tetragonal Ag1 Cs1 O1 (I4/mmm, #139) was studied in r2SCAN+rVV10, where its bulk modulus K equals 27 GPa. Within RPBE, orthorhombic Ni1 Pt1 Si2(100) surface (Pmn2_1, #31) (5.3 Å slab) is found to have an E_vac − E_F of 4.6 eV. Within GGA-PBE, the Cu_Mg defect (site 2 of 2) in tetragonal Mg2 N4 Si1 Sn1 (I-4, #82) (1 out of 8) is found to have a ΔE_sub of 3.3 eV. Within LDA, the Nb_Ta defect in trigonal Mo1 S2 Se2 Ta1 (P3m1, #156) (1 out of 4) (remark: doubtful) is found to have a density of states within about 0.4 eV of the Fermi energy of 0.364 states/eV per atom. Te-I(0001) surface (15.9 Å slab) was studied in LDA, where its E_vac − E_F equals 4.6 eV. In experiments on Te (P3121), the work function is 4.8 eV (approximate value). rhombohedral Ag1 Ge2 In1 O6(11-20) surface (R-3, #148) (10.4 Å slab) was studied in AM05, where its electron affinity χ equals 5.5 eV. Within GGA-PBE, theta-Al2O3(100) surface (C2/m, #12) (22.9 Å slab) is found to have a computed energy gap of 4.4 eV. Experimentally, bulk Al2O3 (θ, C2/m) has a band gap of 7.4 eV. Within PBEsol+D3, tetragonal F1 Li4 N1(001) surface (I4_1/a, #88) (4.9 Å slab) is found to have an electron affinity χ of 1.2 eV. Within PBE+D3(BJ), a nanosheet of monoclinic Bi4 Sb2 Te9 (C2/m, #12) (1-layer) is found to have a cleaving energy of 0.4 J m-2. Within PET-OMAD-S (machine-learned potential), hcp Sc(0001) surface (P6_3/mmc, #194) (10.2 Å slab) is found to have an E_surf of 1.2 J m-2. The (110) surface of GaAlN2 (P4/mmm) (12.4 Å film) was studied in HSE06@PBE, where its computed energy gap equals 2.0 eV. Within GGA-PBE, a (111) thin film of Au1 Bi2 (roughly 8 Å in thickness, outermost Bi sites occupied by Ag) is found to have a mean nearest-neighbor separation of 2.920 Å, a vertical distance between the top and bottom atoms of 4.321 Å and a distance from a substituted site to the nearest host atom in the film of 2.921 Å. Within PET-OMAD-S (machine-learned potential), the Nb_Mo defect (site 1 of 2) in hexagonal Mo1 N1 (P6_3/mmc, #194) (1 out of 16) is found to have a ΔE_sub of -1.6 eV. A sheet of BiSbSeTe2 (R3m) (2 layers) was studied in PBE+D3(BJ) (remark: doubtful), where its electron affinity χ equals 4.5 eV. Pb substituting for Bi in a sheet of BiOBr (1 in 8) was studied in GGA-PBEsol, where its total spin moment per cell equals 1 μB and its maximum local spin moment equals 0.193 μB. Within GGA-PBEsol, the (11-20) surface of C2Si (P3m1) (4.4 Å film) is found to have an E_surf of 2.1 J m-2.